DFT results

According to r²SCAN, Hf on Al's site next to Sc on Al's site in wurtzite AlN (space group P63mc) (in its lowest form at each charge) (remark: its two charges lie on unlike sites or axes; not checked against measurements) has a (1+/0) level relative to the valence band maximum of 3.83 eV, a pressure derivative of the (+1/0) level position above the valence-band maximum of 11 meV/GPa and a pressure coefficient of the (+1/0) transition level relative to the conduction band, as depth below the CBM of 31 meV/GPa. At the DD-r²SCAN level, P on C's site next to interstitial C in 4H-SiC (space group P63mc) (on the hexagonal site of C, net spin 1 μB at charge 0 and 0 μB at charge -1) shows a (0/1-) level relative to the valence band maximum of 2.48 eV and a (0/1-) level's depth below the conduction band minimum of 1.02 eV. According to HISS, a N–Ta defect pair (N_O–Ta_Hf) in baddeleyite-type hafnia (on the O site with 3 Hf neighbours at a mean 2.08 Å, net spin 0 μB at charge +2 and 1 μB at charge +1) (remark: one charge is never the lowest (negative U); this method missed its lab check) has a (2+/1+) level relative to the valence band maximum of 1.91 eV and a (2+/1+) level's depth below the conduction band minimum of 4.67 eV. According to DD-r²SCAN, In on Si's site next to Pt on Si's site in diamond cubic Si (space group Fd-3m) (in its lowest form at each charge) (remark: the spin is unsure) has a (0/1-) level relative to the valence band maximum of 0.72 eV, a pressure derivative of the (0/-1) level position above the valence-band maximum of -6 meV/GPa and a pressure coefficient of the (0/-1) transition level relative to the conduction band, as depth below the CBM of -11 meV/GPa.